tetragonal titanium trialuminide in I4/mmm, one excess Ti atom, having taken the site of one Al, which it pushed off, D022 structure by r2SCAN + defect scattering theory (remark: not checked against measurements; a host atom left its site as it relaxed) => isotropic average of the dilute-limit defect resistivity per at.% 32.9 μΩ cm per at.%, residual resistivity increase per at.% of defects along [100], dilute limit 32.4 μΩ cm per at.%, out-of-plane (c-axis) residual resistivity per at.%, dilute limit 34.0 μΩ cm per at.%
hexagonal intermetallic Al$_5$W in P6$_3$22, $\mathrm{N_{i}}$–$\mathrm{V_{W}}$ pair by PBEsol + defect scattering theory (remark: not checked against measurements; only the initial slope, as a whole at.% may add far less) => isotropic average of the dilute-limit defect resistivity per at.% 111 μΩ cm per at.%
Al2Ca in Fd-3m, interstitial N next to a vacancy of Ca by RPBE + defect scattering theory (remark: not checked against measurements; a host atom left its site as it relaxed) => residual resistivity per atomic percent in the dilute limit 19.4 μΩ cm per at.%
cubic intermetallic Al$_3$Li in Pm-3m, $\mathrm{O_{i}}$–$\mathrm{V_{Al}}$ pair by RPBE + defect scattering theory (remark: not checked against measurements) => residual resistivity per atomic percent in the dilute limit 11.6 μΩ cm per at.%
CaSi2 in R-3m, interstitial Cl next to a vacancy of Si, vacancy on the 6c Si site whose nearest neighbor is Si at 2.38 Å by r2SCAN + defect scattering theory (remark: not checked against measurements) => isotropic average of the dilute-limit defect resistivity per at.% 114 μΩ cm per at.%, residual resistivity increase per at.% of defects along [100], dilute limit 105 μΩ cm per at.%, out-of-plane (c-axis) residual resistivity per at.%, dilute limit 132 μΩ cm per at.%
Mo5Si3 in I4/mcm, interstitial N next to a vacancy of Mo, vacancy on the 16k Mo site, in a hole beside the vacant site by PBEsol + defect scattering theory (remark: not checked against measurements) => isotropic average of the dilute-limit defect resistivity per at.% 58.6 μΩ cm per at.%
orthorhombic nickel monosilicide in Pnma, $\mathrm{O_{i}}$, having pushed one Ni off its site by RPBE + defect scattering theory (remark: not checked against measurements; less reliable, as a host atom has left its site; another form may be the real one; another form has nearly the same energy) => isotropic average of the dilute-limit defect resistivity per at.% 25.8 μΩ cm per at.%